Computed values

SiO<sub>2</sub>(101) (α-cristobalite, 4.9 single silanols/nm²), band of the bend of OH bonded to Si (mixed with the Si-O stretch of OH bonded to Si; motion of the slab's own bonds; one mode per cell) at the reacting site before the step O-H* + Si(nPr)Cl3 → O-SiCl3* + C3H8, 1.6 nm² per periodic cell
functional: DFT-PBEsol
remark: not checked against measurements; rough, from few k-points
I<sub>IR</sub> per cell (in-plane, x + y): 110 km/mol